Computed values

Within vdW-DF2, Al2 Bi1 In8 P8 Sb1 (Pm) (biaxially strained by -2% in the (010) plane) is found to have an atomic volume of 29 Å^3/atom.
Within r²SCAN, Br2 Ga1 (Cm) (constrained to the GaI2 lattice) is found to have a mh* (harmonic average over directions) of 2.004 m₀.
Ca4SnTe5 (I4/mmm) (at 3 GPa) was studied in PBEsol, where its effective mass of electrons equals 0.33 m₀.
Cd1 Co1 F5 (Immm) (ferromagnetic configuration) was studied in r²SCAN, where its total magnetic moment per atom equals 0.6 μB/atom.